Formula & Space group & experiment & Functional & ΔH$_{f}$ [eV/atom] \\
\hline
Mo$_{2}$SrLi$_{2}$N$_{4}$ & R$\bar{3}$m & - & r²SCAN & -0.78 \\
beta-MoB$_{2}$ & R$\bar{3}$m & MoB2 (hexagonal, P6/mmm): formation enthalpy = -96.2 kJ/mol (298 K) & r²SCAN & -0.45 \\
PtY$_{2}$Lu & Pna2$_{1}$ & - & r²SCAN & -0.76 \\
U$_2$Fe$_4$GeSi$_3$ & Amm2 & - & r²SCAN & -0.38 \\
HfCu2Si2 & Cmcm & - & r²SCAN & -0.36 \\
MgCaF$_{4}$ & C2/c & - & r²SCAN & -4.00 \\
SiAs$_{2}$O$_{7}$ & P6$_{3}$/m & - & r²SCAN & -1.70 \\
Rb2PdF4 & C2/m & - & r2SCAN+rVV10 & -2.39 \\